First-principles data

r²SCAN+rVV10 gives a freestanding (001)-oriented tetragonal ZrO₂ (P42/nmc) thin film with a thickness of 6 cation layers (indexed on a 3.6 × 3.6 × 5.2 Å cell, with 2 H2O taken up on each face per 26 Å² cell) (remark: not checked against measurements; the film left that phase as it relaxed, and what it became depends on the search) a mean cation q_Bader (cation layer 1 from the surface, two-face average) of 2.66 e, a mean cation q_Bader (cation layer 2 from the surface, two-face average) of 2.67 e and a mean cation q_Bader (cation layer 3 from the surface, two-face average) of 2.67 e.

r²SCAN+rVV10 predicts that a free-standing (001) film of 8 cation layers cut from polar orthorhombic (Pca21) HfO2 (polar axis c, with 2 H2O taken up on each face and 1 × (H⁺ taken off on the positive face and H⁺ added on the negative face) per 26 Å² cell) (remark: not checked against measurements) has a mean QTAIM charge of the cations in cation plane 1 from the surface at the positive end of the polarization of 2.66 e, a mean QTAIM charge of the cations in cation plane 2 from the surface at the positive end of the polarization of 2.66 e, a mean QTAIM charge of the cations in cation plane 3 from the surface at the positive end of the polarization of 2.66 e, a mean QTAIM charge of the cations in cation plane 4 from the surface at the positive end of the polarization of 2.66 e, a mean QTAIM charge of the cations in cation plane 5 from the surface at the positive end of the polarization of 2.66 e and a mean QTAIM charge of the cations in cation plane 6 from the surface at the positive end of the polarization of 2.66 e.